Computed values

Task: estimate the HSE06-D3(BJ)//r2SCAN+rVV10 result for the etch step (*Si)(*SiH)2SiBr + HBr(g) → (*Si)(*SiH)SiBr2 + *SiH2 (HBr breaking the Si-Si chain bond) on H-terminated Si(110) (one H per surface Si atom) (1.25 nm² cell) (remark: its k-points omit Γ, so the gap may be too wide).
Answer: calculated thin-slab bandgap (before the etch step, surface states included) 2.51 eV, vacuum-aligned HOMO level of the starting slab -5.71 eV, lowest unoccupied level of the slab relative to the vacuum level before reaction -3.20 eV, calculated HOMO–LUMO gap of the thin slab after the step (including surface states, any gaseous product removed) 2.43 eV, E_HOMO − E_vac of the slab (after the step, any gaseous product desorbed) -5.82 eV and E_LUMO of the reacted slab (E_vac = 0, any gas product removed) -3.39 eV

Task: estimate the r2SCAN+rVV10 result for the reaction O-AlEt(OH)* + H2O → O-Al(OH)2* + C2H6 (co-reactant's ligand exchange; following O-H* + AlEt3 → O-AlEt2* + C2H6 and then O-AlEt2* + H2O → O-AlEt(OH)* + C2H6; the grafted Al is bonded to one O and one OH of the surface) on α-cristobalite SiO2(101) with 4.9 single silanols per nm² (1.63 nm² cell).
Answer: calculated electronic gap of the thin slab model with its surface states prior to the reaction step 4.94 eV, calculated thin-slab band gap including surface states at the transition state 5.52 eV and calculated HOMO–LUMO gap of the thin slab after reaction (including surface states, any gaseous by-product removed) 6.35 eV